Q: What does DFT (PBEsol) give for interstitial H at the 1/2⟨110⟩ edge dislocation in Al in Fm-3m (Burgers vector 1/2⟨110⟩, line along ⟨112⟩, glide plane (111), one defect per 9.8 Å of line)?
A: The shortest interatomic distance to H at the core is 1.87 angstrom, the q_Löwdin(H) at the dislocation core is -0.07 e, the separation between the most favourable binding site and the centre of the dislocation core is 4.2 angstrom and the Voronoi excess volume of its most favourable core site before segregation is 2.6 %.

Task: estimate the DFT (r2SCAN) result for interstitial H at the threading screw (c-type) dislocation in GaN in P63mc, no. 186 (pure screw, b = [0001] along its own line, minimum-energy core found, single defect in a cell 10.4 Å long along the line).
Answer: nearest-neighbor distance of H in bulk, q = +1 1.01 angstrom and Löwdin partial charge of H in the bulk for the +1 charge state 0.24 e

Q: What does DFT (PBEsol) give for H interstitial at the 1/2⟨111⟩ screw dislocation in Nb in Im-3m, no. 229 (Burgers vector b = 1/2⟨111⟩, ξ = ⟨111⟩, linear defect density of 1 per 8.5 Å)?
A: The shortest interatomic distance to H in the bulk crystal is 1.9 angstrom and the Löwdin charge of H in the bulk is -0.11 e.